Simulation summary

Calculations on the (010) surface of Hf4NbC2N3 (space group Cm, No. 8) (9.0 Å film) with HSE06 yield a calculated band gap of 0.0 eV. With vdW-DF3-opt1, we obtain for niobium tungsten germanide (Nb2WGe2) (space group P4/mbm, No. 127) a calculated band gap of 0.0 eV. With r²SCAN, we obtain for the (10-10) surface of intermetallic NiAl5 (space group P-3m1, No. 164) (7.3 Å film) a calculated band gap of 0.0 eV. Calculations on the (101) surface of intermetallic Sr5AgZn4 (space group P4/mmm, No. 123) (3.7 Å film) with HSE06 yield a calculated band gap of 0.0 eV.